{"compound": "L12 Fe3Ga", "space_group": "Pm-3m", "system": "treated as non-magnetic", "method": "vdW-DF2", "calculated energy band gap [eV]": 0.00}
{"compound": "WMo", "space_group": "Cmmm", "system": "uniaxial ε_[001] = +1.6%, ε_⊥ = 0", "method": "EAM (force field)", "strain energy per atom [meV atom⁻¹]": 6.016, "σ (uniaxial, tension positive) [GPa]": 7.482}